Simulation summary

DFT-r2SCAN run on Ba₂SrMgTa₂O₉(213̄0) surface in P6₃/mmc, hexagonal (remark: perhaps lowered by a distortion) finished: surface energy = 1.12 J/m2